Formula	System	Theory	Remark	Result
a-SiO₂ with a surface OH coverage of 4.1 per nm²	reaction O-[C6H15Si]* + Hf(NMe2)4 → O-Hf(NMe2)3* + [C6H15Si]NMe2 (Hf(NMe2)4 = tetrakis(dimethylamido)hafnium) at a full inhibitor layer of butyl(dimethylamino)dimethylsilane (bound by SiMe2(nBu)(NMe2) + H* → SiC6H15* + C2H7N; 2.1 per nm²), less one molecule per cell,, 1.45 nm² cell	HSE06-D3(BJ)//r²SCAN+rVV10	not checked against measurements; an unconfirmed saddle; one patch of a glass that a learned potential made; the slab has a lower form	ETS relative to the separated reactants 0.95 eV; surface reaction barrier starting from the adsorbed state 2.15 eV
Ru(0001) (clean surface)	reaction RuCpEt(CO)2 → C9H9O2Ru* + H* (by C-H scission; RuCpEt(CO)2 = dicarbonyl(cyclopentadienyl)(ethyl)ruthenium) at a full inhibitor layer of butanethiol (bound by BuSH → C4H9S* + ½ H2; 5.7 per nm²), less one molecule per cell,, 1.57 nm² cell	r²SCAN+rVV10	not checked against measurements; an unconfirmed saddle	ETS relative to the separated reactants 0.73 eV; surface reaction barrier starting from the adsorbed state 1.33 eV; ΔETS, inhibited minus uninhibited surface, each at its best site 3.77 eV